Computed values

free-standing (001) slab of tetragonal (P42/nmc) Hf0.5Zr0.5O2 with 3 cation layers, 3.6 x 3.6 x 5.2 Å reference cell for hkl, interleaved Hf and Zr planes, uncovered surfaces by one-shot HSE06 on r2SCAN+rVV10 orbitals and geometries (remark: not checked against measurements) => surface energy (mean of both faces) 1.25 J/m², energy relative to the bulk monoclinic (P21/c) phase 794.3 meV per cation, energy of the crystal that it was cut from relative to the bulk monoclinic (P21/c) phase 125.5 meV per cation